{"compound": "HAsO2", "space_group": "Pna21", "method": "r²SCAN+rVV10 shifted to the HSE06 gap", "long-wavelength refractive index": 1.82, "high-frequency dielectric constant ε∞": 3.32, "index of refraction n for 589 nm light": 1.86, "birefringence in the long-wavelength limit": 0.129, "Δn at 589 nm": 0.141, "Abbe coefficient": 34}